Simulation summary

Q: What does SevenNet-0+D3(BJ) (machine-learned potential) give for Nb6AsP5 (space group C2)?
A: The G_VRH is 72.13 GPa and the Young's modulus (Voigt–Reuss–Hill average) is 191.9 GPa.

Task: estimate the r2SCAN+rVV10 result for a neutral Se-on-Pd antisite in PdSe2 (space group Pbca) (24-atom cell, Se-rich).
Answer: defect formation enthalpy ΔH_f 1.50 eV